TmRh2Ge2 (I4/mmm, no. 139) by r²SCAN (remark: 4f moments left out) → net magnetization 0.00 μB/atom
Ta$_{2}$VB$_{6}$ (tantalum vanadium boride) (P6/mmm) by GGA-PBEsol → net magnetization 0.00 μB/atom
LaNdO$_{3}$ (lanthanum neodymium oxide) (R3c) by r²SCAN (remark: 4f moments left out) → net magnetization 0.00 μB/atom
Ba$_{2}$MnUO$_{6}$ (barium manganese uranium oxide) (I4/m) by r²SCAN+U → net magnetization 0.50 μB/atom
MgMnMo$_{2}$O$_{8}$ (magnesium manganese molybdenum oxide) (C2/m) by r²SCAN+U → net magnetization 0.00 μB/atom
CuRu$_{2}$O$_{6}$ (copper ruthenium oxide) (Immm) by r²SCAN+U → net magnetization 0.00 μB/atom
Al$_{2}$H$_{6}$B$_{3}$C$_{3}$P$_{5}$O$_{20}$ (Cc) by HSE06 → net magnetization 0.00 μB/atom
ordered K$_{1.5}$Na$_{0.5}$Sn$_{2}$O$_{3}$ (R3) by HSE06 → net magnetization 0.00 μB/atom